When the (001) surface of Ir2S3 in Pbcn (ending in half a plane of S over S and Ir, from the bulk band edges) is calculated with HSE06, the EA is 4.66 eV.